Simulation summary

hexagonal TiAs (No. 194), uniaxial strain ε = -0.5% along [1-100]; LDA; DOS within ~0.2 eV of E_F: 0.406 states/eV per atom; strain energy: 0.189 meV/atom; uniaxial stress σ (positive in tension): -0.778 GPa
cubic MoCo₂ (No. 227), uniaxial strain ε = +1.5% along [001]; EAM (force field); strain energy: 1.324 meV/atom; uniaxial stress σ (positive in tension): 2.182 GPa